Simulation summary

* S_Si near the SiO2/Si(001) interface, depth in Si = 4.0 Å, relative to interface 1: TASK (remark: one site in one model; one charge is only metastable; the same calculation in HSE06 missed its lab check) ε(+2/+1) − E_VBM, Si -0.13 eV
* an O vacancy near the interface of HfO2/SiO2 on Si(001) (model 2), 0.6 Å into the amorphous SiO2 from interface 3, the second interface of SiO2 with HfO2, at a site bonded to 1 Hf + 1 Si: HSE06 (remark: one site in one model; one charge is only metastable; a nearby site is lower; a lower state of another sort isn't counted; this method missed its lab check) ε(+2/0) − E_VBM, Si -0.03 eV, CTL (+2/0) depth below the Si CBM 1.15 eV, defect level (+2/0) above EV of a-HfO2 2.72 eV, depth of the (+2/0) defect level below the conduction band edge of amorphous HfO2 2.83 eV, defect level (+2/0) above EV of a-SiO2 3.57 eV, depth of the (+2/0) defect level below the conduction band edge of amorphous SiO2 3.90 eV